Within hybrid DFT (HSE06), Mn<sub>5</sub>O<sub>13</sub>Sr<sub>5</sub> (P4/m) (remark: not the ground state) is found to have a largest local magnetic moment (spin contribution) of 3.415 μ_B.